DFT results

Formula, Symmetry, Case, Functional, Remark, Result
Hf5GaSn3, P63/mcm, r2SCAN structure, HSE06 + Boltzmann transport with a constant relaxation time, the same calculation in r2SCAN missed its lab check on Hall coefficients for a constant mean free path; so anisotropic that a polycrystal's value can lie far from the mean, "ordinary Hall coefficient for B ∥ a and ωcτ ≪ 1 at 295 K (RH < 0 for electrons) -0.718 ×10⁻¹⁰ m³/C; 295 K low-field ordinary Hall coefficient (B along c, electrons negative, holes positive) -4.82 ×10⁻¹⁰ m³/C; orientationally averaged weak-field ordinary Hall coefficient at 295 K -2.08 ×10⁻¹⁰ m³/C"
K3Au5Pb intermetallic, Imma, "r2SCAN structure, axes a < c < b", PBEsol + Boltzmann transport with a constant mean free path, the same calculation in r2SCAN missed its lab check; a component's sign depends on the scattering that is assumed; so anisotropic that a polycrystal's value can lie far from the mean, "ordinary Hall coefficient for B ∥ a and ωcτ ≪ 1 at 295 K (RH < 0 for electrons) -49.9 ×10⁻¹⁰ m³/C; ordinary Hall coefficient for B ∥ b and ωcτ ≪ 1 at 295 K (RH < 0 for electrons) -8.59 ×10⁻¹⁰ m³/C; 295 K low-field ordinary Hall coefficient (B along c, electrons negative, holes positive) -32.3 ×10⁻¹⁰ m³/C; orientationally averaged weak-field ordinary Hall coefficient at 295 K -30.3 ×10⁻¹⁰ m³/C"
BaCuBi intermetallic, P63/mmc, r2SCAN structure, LAK + Boltzmann transport with a constant relaxation time, "the same calculation in r2SCAN missed its lab check on Hall coefficients for a constant mean free path; without dispersion, so weakly bound layers or chains may lie too far apart; its Fermi surface is small, so slight doping could change this greatly; it has a gap, or nearly one, in some functional, so may be no metal; so anisotropic that a polycrystal's value can lie far from the mean", "ordinary Hall coefficient for B ∥ a and ωcτ ≪ 1 at 295 K (RH < 0 for electrons) 1970 ×10⁻¹⁰ m³/C; 295 K low-field ordinary Hall coefficient (B along c, electrons negative, holes positive) 10400 ×10⁻¹⁰ m³/C; orientationally averaged weak-field ordinary Hall coefficient at 295 K 4770 ×10⁻¹⁰ m³/C"
BaZn2Si2 (barium zinc silicide), I4/mmm, r2SCAN structure, HSE06 + Boltzmann transport with a constant mean free path, the same calculation in r2SCAN missed its lab check; a component's sign depends on the scattering that is assumed, "ordinary Hall coefficient for B ∥ a and ωcτ ≪ 1 at 295 K (RH < 0 for electrons) 7.76 ×10⁻¹⁰ m³/C; 295 K low-field ordinary Hall coefficient (B along c, electrons negative, holes positive) 4.04 ×10⁻¹⁰ m³/C; orientationally averaged weak-field ordinary Hall coefficient at 295 K 6.52 ×10⁻¹⁰ m³/C"
A15 SbV3, Pm-3n, r2SCAN structure, PBEsol + Boltzmann transport with a constant mean free path, the same calculation in r2SCAN missed its lab check, "ordinary RH (295 K, B → 0) 6.21 ×10⁻¹⁰ m³/C"
rhodium metal, -, -, PBEsol + Boltzmann transport with electron-phonon scattering, the same calculation in r2SCAN missed its lab check on Hall coefficients for a constant mean free path, "ordinary RH (295 K, B → 0) 0.647 ×10⁻¹⁰ m³/C; 295 K carrier Hall mobility (phonon scattering only) 16 cm²/(V s)"
Ru9Zn7Sb8, Fm-3m, r2SCAN structure, r2SCAN with spin–orbit coupling + Boltzmann transport with a constant mean free path, the same calculation in r2SCAN missed its lab check; the mean Hall coefficient's sign depends on the scattering that is assumed, "ordinary RH (295 K, B → 0) 2.45 ×10⁻¹⁰ m³/C"
YPb2 intermetallic, Cmcm, "r2SCAN structure, axes c < a < b", PBEsol + Boltzmann transport with a constant mean free path, the same calculation in r2SCAN missed its lab check; a component's sign depends on the scattering that is assumed, "ordinary Hall coefficient for B ∥ a and ωcτ ≪ 1 at 295 K (RH < 0 for electrons) -0.532 ×10⁻¹⁰ m³/C; ordinary Hall coefficient for B ∥ b and ωcτ ≪ 1 at 295 K (RH < 0 for electrons) -1.02 ×10⁻¹⁰ m³/C; 295 K low-field ordinary Hall coefficient (B along c, electrons negative, holes positive) 0.345 ×10⁻¹⁰ m³/C; orientationally averaged weak-field ordinary Hall coefficient at 295 K -0.402 ×10⁻¹⁰ m³/C"
copper disulfide, Pa-3, r2SCAN structure, PBEsol + Boltzmann transport with a constant relaxation time, the same calculation in r2SCAN missed its lab check on Hall coefficients for a constant mean free path, "ordinary RH (295 K, B → 0) 2.81 ×10⁻¹⁰ m³/C"
HfCd, P4/nmm, r2SCAN structure, PBEsol + Boltzmann transport with a constant relaxation time, the same calculation in r2SCAN missed its lab check on Hall coefficients for a constant mean free path; a component's sign depends on the scattering that is assumed, "ordinary Hall coefficient for B ∥ a and ωcτ ≪ 1 at 295 K (RH < 0 for electrons) 4.84 ×10⁻¹⁰ m³/C; 295 K low-field ordinary Hall coefficient (B along c, electrons negative, holes positive) 0.437 ×10⁻¹⁰ m³/C; orientationally averaged weak-field ordinary Hall coefficient at 295 K 3.37 ×10⁻¹⁰ m³/C"
ScRuSi (scandium ruthenium silicide), Pnma, "r2SCAN structure, axes b < a < c", r2SCAN + Boltzmann transport with a constant mean free path, this method missed its lab check; so anisotropic that a polycrystal's value can lie far from the mean, "ordinary Hall coefficient for B ∥ a and ωcτ ≪ 1 at 295 K (RH < 0 for electrons) 3.22 ×10⁻¹⁰ m³/C; ordinary Hall coefficient for B ∥ b and ωcτ ≪ 1 at 295 K (RH < 0 for electrons) 4.08 ×10⁻¹⁰ m³/C; 295 K low-field ordinary Hall coefficient (B along c, electrons negative, holes positive) 4.59 ×10⁻¹⁰ m³/C; orientationally averaged weak-field ordinary Hall coefficient at 295 K 3.96 ×10⁻¹⁰ m³/C"
L12 zirconium trialuminide, Pm-3m, -, r2SCAN + Boltzmann transport with electron-phonon scattering, this method missed its lab check on Hall coefficients for a constant mean free path, "ordinary RH (295 K, B → 0) -1.12 ×10⁻¹⁰ m³/C; 295 K carrier Hall mobility (phonon scattering only) 11 cm²/(V s)"
MgGa2, Pbam, "r2SCAN structure, axes c < a < b", HSE06 + Boltzmann transport with a constant mean free path, the same calculation in r2SCAN missed its lab check; so anisotropic that a polycrystal's value can lie far from the mean, "ordinary Hall coefficient for B ∥ a and ωcτ ≪ 1 at 295 K (RH < 0 for electrons) 0.460 ×10⁻¹⁰ m³/C; ordinary Hall coefficient for B ∥ b and ωcτ ≪ 1 at 295 K (RH < 0 for electrons) -1.34 ×10⁻¹⁰ m³/C; 295 K low-field ordinary Hall coefficient (B along c, electrons negative, holes positive) 8.36 ×10⁻¹⁰ m³/C; orientationally averaged weak-field ordinary Hall coefficient at 295 K 2.50 ×10⁻¹⁰ m³/C"
AsCV2 MAX phase, -, r2SCAN structure, HSE06 + Boltzmann transport with a constant relaxation time, the same calculation in r2SCAN missed its lab check on Hall coefficients for a constant mean free path, "ordinary Hall coefficient for B ∥ a and ωcτ ≪ 1 at 295 K (RH < 0 for electrons) -1.84 ×10⁻¹⁰ m³/C; 295 K low-field ordinary Hall coefficient (B along c, electrons negative, holes positive) -2.08 ×10⁻¹⁰ m³/C; orientationally averaged weak-field ordinary Hall coefficient at 295 K -1.92 ×10⁻¹⁰ m³/C"
ZrNi4Zn intermetallic, F-43m, r2SCAN structure, HSE06 + Boltzmann transport with a constant mean free path, the same calculation in r2SCAN missed its lab check, "ordinary RH (295 K, B → 0) 2.10 ×10⁻¹⁰ m³/C"
Ti2Pd3, Cmcm, "r2SCAN structure, axes c < b < a", r2SCAN with spin–orbit coupling + Boltzmann transport with a constant mean free path, the same calculation in r2SCAN missed its lab check; the mean Hall coefficient's sign depends on the scattering that is assumed, "ordinary Hall coefficient for B ∥ a and ωcτ ≪ 1 at 295 K (RH < 0 for electrons) 0.584 ×10⁻¹⁰ m³/C; ordinary Hall coefficient for B ∥ b and ωcτ ≪ 1 at 295 K (RH < 0 for electrons) 1.92 ×10⁻¹⁰ m³/C; 295 K low-field ordinary Hall coefficient (B along c, electrons negative, holes positive) 0.830 ×10⁻¹⁰ m³/C; orientationally averaged weak-field ordinary Hall coefficient at 295 K 1.11 ×10⁻¹⁰ m³/C"
MgGa intermetallic, I41/a, r2SCAN structure, r2SCAN with spin–orbit coupling + Boltzmann transport with a constant mean free path, the same calculation in r2SCAN missed its lab check, "ordinary Hall coefficient for B ∥ a and ωcτ ≪ 1 at 295 K (RH < 0 for electrons) 1.28 ×10⁻¹⁰ m³/C; 295 K low-field ordinary Hall coefficient (B along c, electrons negative, holes positive) 2.80 ×10⁻¹⁰ m³/C; orientationally averaged weak-field ordinary Hall coefficient at 295 K 1.78 ×10⁻¹⁰ m³/C"
TaMo2B2 (tantalum molybdenum boride), P4/mbm, r2SCAN structure, r2SCAN + Boltzmann transport with a constant relaxation time, this method missed its lab check on Hall coefficients for a constant mean free path, "ordinary Hall coefficient for B ∥ a and ωcτ ≪ 1 at 295 K (RH < 0 for electrons) -2.76 ×10⁻¹⁰ m³/C; 295 K low-field ordinary Hall coefficient (B along c, electrons negative, holes positive) -3.84 ×10⁻¹⁰ m³/C; orientationally averaged weak-field ordinary Hall coefficient at 295 K -3.12 ×10⁻¹⁰ m³/C"
Y2Mo3Si4 (yttrium molybdenum silicide), P21/c, "r2SCAN structure, axes c < a < b", HSE06 + Boltzmann transport with a constant relaxation time, the same calculation in r2SCAN missed its lab check on Hall coefficients for a constant mean free path, orientationally averaged weak-field ordinary Hall coefficient at 295 K -26.3 ×10⁻¹⁰ m³/C
ZrGeSb, P4/nmm, r2SCAN structure, PBEsol + Boltzmann transport with a constant mean free path, the same calculation in r2SCAN missed its lab check; a component's sign depends on the scattering that is assumed; so anisotropic that a polycrystal's value can lie far from the mean, "ordinary Hall coefficient for B ∥ a and ωcτ ≪ 1 at 295 K (RH < 0 for electrons) 3.63 ×10⁻¹⁰ m³/C; 295 K low-field ordinary Hall coefficient (B along c, electrons negative, holes positive) 3.91 ×10⁻¹⁰ m³/C; orientationally averaged weak-field ordinary Hall coefficient at 295 K 3.73 ×10⁻¹⁰ m³/C"
AuSb2, Pa-3, r2SCAN structure, PBEsol + Boltzmann transport with a constant mean free path, the same calculation in r2SCAN missed its lab check, "ordinary RH (295 K, B → 0) -1.07 ×10⁻¹⁰ m³/C"
ZrRu2, P63/mmc, r2SCAN structure, r2SCAN + Boltzmann transport with a constant relaxation time, this method missed its lab check on Hall coefficients for a constant mean free path; the mean Hall coefficient's sign depends on the scattering that is assumed, "ordinary Hall coefficient for B ∥ a and ωcτ ≪ 1 at 295 K (RH < 0 for electrons) 0.295 ×10⁻¹⁰ m³/C; 295 K low-field ordinary Hall coefficient (B along c, electrons negative, holes positive) -2.28 ×10⁻¹⁰ m³/C; orientationally averaged weak-field ordinary Hall coefficient at 295 K -0.563 ×10⁻¹⁰ m³/C"
LuNiGe3 (lutetium nickel germanide), Cmmm, "r2SCAN structure, axes c < a < b", r2SCAN + Boltzmann transport with a constant mean free path, "this method missed its lab check; a component's sign depends on the scattering that is assumed; the bands' parts of the mean Hall coefficient nearly cancel, so unequal scattering could change even its sign; so anisotropic that a polycrystal's value can lie far from the mean", "ordinary Hall coefficient for B ∥ a and ωcτ ≪ 1 at 295 K (RH < 0 for electrons) -0.629 ×10⁻¹⁰ m³/C; ordinary Hall coefficient for B ∥ b and ωcτ ≪ 1 at 295 K (RH < 0 for electrons) 4.38 ×10⁻¹⁰ m³/C; 295 K low-field ordinary Hall coefficient (B along c, electrons negative, holes positive) -2.26 ×10⁻¹⁰ m³/C; orientationally averaged weak-field ordinary Hall coefficient at 295 K 0.498 ×10⁻¹⁰ m³/C"
YPtGe (yttrium platinum germanide), Pnma, "r2SCAN structure, axes b < a < c", HSE06 + Boltzmann transport with a constant relaxation time, the same calculation in r2SCAN missed its lab check on Hall coefficients for a constant mean free path; a component's sign depends on the scattering that is assumed; so anisotropic that a polycrystal's value can lie far from the mean, "ordinary Hall coefficient for B ∥ a and ωcτ ≪ 1 at 295 K (RH < 0 for electrons) 7.68 ×10⁻¹⁰ m³/C; ordinary Hall coefficient for B ∥ b and ωcτ ≪ 1 at 295 K (RH < 0 for electrons) 1.28 ×10⁻¹⁰ m³/C; 295 K low-field ordinary Hall coefficient (B along c, electrons negative, holes positive) 3.94 ×10⁻¹⁰ m³/C; orientationally averaged weak-field ordinary Hall coefficient at 295 K 4.30 ×10⁻¹⁰ m³/C"
CaTl3, Pm-3m, r2SCAN structure, r2SCAN + Boltzmann transport with a constant relaxation time, this method missed its lab check on Hall coefficients for a constant mean free path, "ordinary RH (295 K, B → 0) -1.18 ×10⁻¹⁰ m³/C"
Li2CdSn, Fm-3m, r2SCAN structure, PBEsol + Boltzmann transport with a constant mean free path, the same calculation in r2SCAN missed its lab check; the lattice has imaginary phonons at 295 K in one or more functionals; the mean Hall coefficient's sign depends on the scattering that is assumed, "ordinary RH (295 K, B → 0) 0.977 ×10⁻¹⁰ m³/C"
B11 ZrAg, P4/nmm, -, PBEsol + Boltzmann transport with electron-phonon scattering, the same calculation in r2SCAN missed its lab check on Hall coefficients for a constant mean free path, "ordinary Hall coefficient for B ∥ a and ωcτ ≪ 1 at 295 K (RH < 0 for electrons) 2.51 ×10⁻¹⁰ m³/C; 295 K low-field ordinary Hall coefficient (B along c, electrons negative, holes positive) 0.509 ×10⁻¹⁰ m³/C; orientationally averaged weak-field ordinary Hall coefficient at 295 K 1.84 ×10⁻¹⁰ m³/C; Hall mobility μH limited by electron-phonon scattering (T = 295 K, from orientationally averaged quantities) 13 cm²/(V s)"
Li2BaMg2Ge2 (lithium barium magnesium germanide), R-3m, r2SCAN structure, r2SCAN with spin–orbit coupling + Boltzmann transport with a constant mean free path, "the same calculation in r2SCAN missed its lab check; its Fermi surface is small, so slight doping could change this greatly", "ordinary Hall coefficient for B ∥ a and ωcτ ≪ 1 at 295 K (RH < 0 for electrons) -169 ×10⁻¹⁰ m³/C; 295 K low-field ordinary Hall coefficient (B along c, electrons negative, holes positive) 29.9 ×10⁻¹⁰ m³/C; orientationally averaged weak-field ordinary Hall coefficient at 295 K -103 ×10⁻¹⁰ m³/C"
ScRh3B (scandium rhodium boride), Pm-3m, r2SCAN structure, r2SCAN + Boltzmann transport with a constant relaxation time, this method missed its lab check on Hall coefficients for a constant mean free path, "ordinary RH (295 K, B → 0) 2.55 ×10⁻¹⁰ m³/C"
Lu2Au intermetallic, Pnma, "r2SCAN structure, axes b < a < c", r2SCAN + Boltzmann transport with a constant mean free path, "this method missed its lab check; the mean Hall coefficient's sign depends on the scattering that is assumed; the bands' parts of the mean Hall coefficient nearly cancel, so unequal scattering could change even its sign", "ordinary Hall coefficient for B ∥ a and ωcτ ≪ 1 at 295 K (RH < 0 for electrons) 8.51 ×10⁻¹⁰ m³/C; ordinary Hall coefficient for B ∥ b and ωcτ ≪ 1 at 295 K (RH < 0 for electrons) -18.0 ×10⁻¹⁰ m³/C; 295 K low-field ordinary Hall coefficient (B along c, electrons negative, holes positive) 11.1 ×10⁻¹⁰ m³/C; orientationally averaged weak-field ordinary Hall coefficient at 295 K 0.543 ×10⁻¹⁰ m³/C"
α-calcium, -, r2SCAN structure, PBEsol + Boltzmann transport with a constant mean free path, the same calculation in r2SCAN missed its lab check, "ordinary RH (295 K, B → 0) -0.348 ×10⁻¹⁰ m³/C"
Pt3Ga, I4/mcm, r2SCAN structure, HSE06 + Boltzmann transport with a constant relaxation time, the same calculation in r2SCAN missed its lab check on Hall coefficients for a constant mean free path; the lattice has imaginary phonons at 295 K in one or more functionals; the mean Hall coefficient's sign depends on the scattering that is assumed, "ordinary Hall coefficient for B ∥ a and ωcτ ≪ 1 at 295 K (RH < 0 for electrons) 0.181 ×10⁻¹⁰ m³/C; 295 K low-field ordinary Hall coefficient (B along c, electrons negative, holes positive) 1.17 ×10⁻¹⁰ m³/C; orientationally averaged weak-field ordinary Hall coefficient at 295 K 0.510 ×10⁻¹⁰ m³/C"